First-principles data

an O vacancy with added F near the interface of Al2O3 on GaN(0001), 4.8 Å into the amorphous Al2O3 from interface 1, the Ga face, (0001), of GaN against Al2O3 | HSE06 (remark: one site in one model; shallow levels aren't counted) | stable charge across the gap of GaN: 1 e
an N dangling bond (backed by two Si) with O in place of the N near the interface of Si3N4 on the polar faces of GaN, 2.7 Å into the amorphous Si3N4 from interface 1, the Ga face, (0001), of GaN against Si3N4 | HISS (remark: one site in one model; shallow levels aren't counted) | stable charge across the gap of GaN: 0.00 e